{"formula": "gaseous Ni(OH)(acac)", "case": "name: (acetylacetonato)(hydroxo)nickel", "xc": "r2SCAN-D4//ωB97X-D3(BJ)", "remark": "not checked against measurements", "adiabatic electron affinity [eV]": 1.10, "anion vertical detachment energy [eV]": 1.59}
{"formula": "a-Ga-Zn-O (cation ratio Ga:Zn = 1:1)", "case": "Zn atom (neighbours O at 1.87, 1.89 and 2.02 Å; H at 1.90 Å; nearest metal Zn at 2.74 Å; 1.9 Å from the defect) at interstitial H (charge 0; as H on metal; nearest metals Zn at 1.8 Å, Zn at 1.9 Å, Zn at 2.2 Å, Zn at 2.6 Å and Zn at 2.8 Å)", "xc": "HSE06 on r2SCAN geometries", "remark": "a learned potential made the glass; the structure isn't a minimum in HSE06; this form is never the stable one in HSE06", "net s spin on the atom (in its PAW sphere) [electrons]": -0.010, "net p spin on the atom (in its PAW sphere) [electrons]": 0.008, "net d spin on the atom (in its PAW sphere) [electrons]": 0.039}
{"formula": "the gas-phase reaction W(nPr)F5 → WF5 + nPr", "xc": "a collision-limit estimate on ωB97M(2)//PBE0-D3(BJ)", "remark": "not checked against measurements", "log10 of an upper bound on the high-pressure rate constant in s⁻¹ (200 °C)": -1.5, "log10 of an upper bound on the high-pressure rate constant in s⁻¹ (300 °C)": 2.4, "log10 of an upper bound on the high-pressure rate constant in s⁻¹ (400 °C)": 5.1}
{"formula": "polar orthorhombic (Pca21) Hf0.5Zr0.5O2 with La on 12.5% of the cation sites, Ti on 6.25% of the cation sites and compensating vacancies on 3.12% of the O sites", "case": "stress-free, one quasi-random Hf13Zr13La4Ti2O62 cell, uniform polarization reversal with the polar and spacer layers swapping roles", "xc": "HSE06 on r2SCAN+rVV10 geometries", "remark": "not checked against measurements; includes an atom's hop to another site", "switching barrier [meV per formula unit]": 44.5}
{"formula": "NiSi", "sg": "#62", "case": "MnP-type structure, axes b < a < c, in biaxial tension in (001), equal strains in the plane, free along its normal", "xc": "RPBE", "remark": "not well converged with the k-mesh, so an early peak may not be real", "mean in-plane true stress (at 12% biaxial strain) [GPa]": 14.0, "mean in-plane true stress (at 12.7% biaxial strain) [GPa]": 14.1, "mean in-plane true stress (at 13% biaxial strain) [GPa]": 14.1, "mean in-plane true stress (at 13.5% biaxial strain) [GPa]": 13.8, "mean in-plane true stress (at 14% biaxial strain) [GPa]": 12.1}
{"formula": "amorphous In-Ga-Zn oxide (In:Ga:Zn = 1:3:6)", "case": "O atom (bonded to 1 Ga and 2 Zn; 3.10 Å from the defect) at interstitial H (charge -1; as H on metal; nearest metals Ga at 1.6 Å, Zn at 1.9 Å, Zn at 2.6 Å, Ga at 2.7 Å and Ga at 3.1 Å)", "xc": "HSE06 on r2SCAN geometries", "remark": "such values missed their lab check; a learned potential made the glass; usually not the lowest form at this charge", "quadrupole coupling C_Q of ¹⁷O [MHz]": 4.44}
{"formula": "δ-Ni2Al3", "sg": "P-3m1", "xc": "GGA-PBEsol", "remark": "not checked against measurements", "product ρλ of resistivity and mean free path (constant mean free path, along a) [×10⁻¹⁶ Ω m²]": 11.8, "product ρλ of resistivity and mean free path (constant mean free path, along c) [×10⁻¹⁶ Ω m²]": 18.7, "product ρλ of resistivity and mean free path (constant mean free path, averaged over directions) [×10⁻¹⁶ Ω m²]": 13.5}
{"formula": "quartz (SiO2)", "sg": "#154", "case": "complex of oxygen-site nitrogen and an oxygen vacancy, in its lowest form at each charge", "xc": "DD-r2SCAN", "remark": "not checked against measurements", "lowest principal value of the elastic dipole (positive if it expands the crystal) (charge -1, Fermi level at the valence band top) [eV]": -5.6, "middle principal value of the elastic dipole (positive if it expands the crystal) (charge -1, Fermi level at the valence band top) [eV]": 0.3, "highest principal value of the elastic dipole (positive if it expands the crystal) (charge -1, Fermi level at the valence band top) [eV]": 3.9}